Calculated properties

Q: What does r2SCAN meta-GGA give for an As vacancy with added H near the interface of Al2O3 on cation-terminated In0.5Ga0.5As(001) (4.9 Å into the In0.5Ga0.5As from interface 1, the upper cation-terminated (001) face of In0.5Ga0.5As against Al2O3) (remark: one site in one model; the same calculation in HSE06 missed its lab check)?
A: The transition level above valence band of In0.5Ga0.5As (+2/0) is 0.02 eV.